First-principles data

Si (silicon), copper on a lattice site, charge 0, spin 1/2, about Cs symmetry, nucleus: Si with 1 Cu at 2.28 Å and 3 Si at 2.32 to 2.37 Å, 3.8 Å from the atom with the most spin by DFT-HSE06 (remark: not the lowest state that a search found; not HSE06's ground state; may be spin-contaminated; sensitive to the k-mesh; rough, as it's sensitive to the k-mesh; the isotropic part lacks core polarization) → ²⁹Si A-tensor principal component of least magnitude -50.6 MHz, middle principal silicon-29 HFC value by magnitude -52.4 MHz, largest-magnitude principal component of A(²⁹Si) -93.9 MHz
4H-SiC (P63mc), Mn on Si's site, 4H polytype, charge -1, spin 2, on the quasi-cubic site of Si, about Cs symmetry, nucleus: Si with 4 C at 1.87 to 1.90 Å, 3.05 Å from the atom with the most spin by DFT-HSE06 (remark: the isotropic part lacks core polarization) → ²⁹Si A-tensor principal component of least magnitude -4.93 MHz, middle principal silicon-29 HFC value by magnitude -5.19 MHz, largest-magnitude principal component of A(²⁹Si) -7.43 MHz